Computed values

tetragonal TaMnSb in P4/nmm | r2SCAN | largest local moment 3.96 Bohr magnetons | saturation magnetisation μ_0M_s 0.00 T | magnitude of the spin polarization at the Fermi level 0.00 % | energy by which FM order is favored over the best competing order -101 meV per magnetic atom